First-principles data

Within r2SCAN, Ar on Al's site in NiAl (space group Pm-3m) (remark: not checked against measurements) is found to have a defect formation energy relative to the lowest-energy Ar site at the Ni-rich limit where a native defect becomes spontaneous of 0.00 eV, a defect formation energy relative to the lowest-energy Ar site at the Al-rich limit where a native defect becomes spontaneous of 0.80 eV and a defect formation energy relative to the lowest-energy Ar site, with chemical potentials halfway between their extremes of 0.00 eV. Within HSE06, interstitial O near the interface of amorphous HfO2 on amorphous In3GaZn2O8 (2.8 Å into the amorphous HfO2 from interface 1, bonded to 3 Hf + 1 O at charge +2, bonded to 3 Hf at charge -2) (remark: one site in one model; includes a wider rearrangement of the stack; the defect moves or rebonds away from this site; this method missed its lab check) is found to have an effective electron correlation energy, U_eff, of the defect in charge state -1 of -0.47 eV. A C atom (in C2H4; bonded to 2 H and C, and to Si of the surface) of reacted C2H4 (inserted into a surface Si-O bond) on amorphous SiO2 with 4.1 OH groups/nm² (surface concentration Γ = 0.69 nm⁻²) was studied in PBEsol ΔSCF on r2SCAN+rVV10 geometries (remark: its lab check passed, but had no case like this; one small patch, and a learned potential made the glass; the surface is metastable, as it has a lower form; other products may be lower), where its C 1s core-electron binding energy (CEBE) from the adsorbate-free substrate's vacuum level on a scale anchored to one measured line equals 290.45 eV. Within HSE06, a near-interface Si dangling bond with three O back-bonds at SiO2/Si-strained Si0.75Ge0.25(001) (3.6 Å into the amorphous SiO2 from interface 2, total charge 0, reaction: Si-F + H2O → Si-OH + HF) (remark: one path at one site in one model; the products have a lower arrangement; not checked against measurements) is found to have a final-state energy minus the summed energies of the separate neutral passivated site and gas-phase H2O molecule of 0.63 eV. Within r2SCAN+rVV10//rev-vdW-DF2, CH3F_ads on molybdenum (321) (remark: the same calculation in rev-vdW-DF2 missed its lab check) is found to have an adsorption energy ΔE_ads (exothermic negative) of -0.63 eV and a formation energy (gas-phase references: CH4, HF, H2) of 0.57 eV. Within B2GP-PLYP-D3(BJ)//ωB97X-D3(BJ), the gas-phase dissociation ZrCl → Zr + Cl (remark: not checked against measurements; a ground state's spin is unsure; an atom's spin-orbit lowering may be too small) is found to have a BDE(0 K) of 4.62 eV. An O vacancy (charge +1; the missing O was bonded to 4 Zn; nearest metals Zn at 1.7 Å, Zn at 2.0 Å, Zn at 2.4 Å, Zn at 2.5 Å and Zn at 3.4 Å) in amorphous indium zinc oxide with an atomic In:Zn ratio of 1:3 was studied in r2SCAN (remark: not checked against measurements; a learned potential made the glass; this form is never the stable one in HSE06), where its standard deviation of the full EPR spectrum due to In, Ga and H hyperfine splittings equals 18.1 mT, its rms EPR linewidth ΔB_rms (whole pattern, In, Ga and H hyperfine structure, top-contributing nucleus left out) equals 10.7 mT and its unpaired-spin participation ratio relative to the cell size (about 150 atoms) equals 0.078. Pd5 cluster on Ru(0001) (lowest total energy among the structures sampled, no cluster-surface reaction) was studied in r2SCAN+rVV10 (remark: this method missed its lab check), where its per-atom dissociation energy of the supported cluster into isolated adatoms equals 0.31 eV, its binding energy per atom relative to free atoms (positive = bound) equals 4.42 eV and its binding energy relative to separate adsorbed clusters of 3 and 2 atoms (positive if bound) equals 0.69 eV.